| compound | space group | system | theory | remark | result |
|---|---|---|---|---|---|
| As4Ga5P | Imm2 | - | LDA | - | electron band mass 0.03 m_0 |
| Sn3Si6C | Cm | - | HSE | - | atomic volume 21.7 Å³ per atom |
| Cs2Se4TlV | I-42m | external pressure of 0.5 GPa | evGW0@PBEsol | - | computed minimum direct band gap 3.558 eV |
| Br6Cs2Ti | Fm-3m | - | GGA-PBEsol | - | computed minimum direct band gap 1.557 eV |
| TaPd2 | Immm | - | PET-OMat-S (machine-learned potential) | - | lowest ω_opt(Γ) (< 0 if imaginary) 117.9 cm⁻¹ |
| Ga2MnS2Se2 | P1 | - | M08-HX | - | magnetic moment per atom 0.71 μB per atom |
| HfRu2Si | P4/mmm | - | PET-OMAD-S (machine-learned potential) | doubtful: the cell and its end members may not have kept one structure | RuSi–RuHf mixing energy (Pm-3m endmembers as reference) -22.55 meV atom⁻¹ |
| HgMg2Te5Zn2 | R3m | - | GGA-PBEsol | doubtful | average ε∞ 8.645; orientationally averaged refractive index in the long-wavelength limit 2.940 |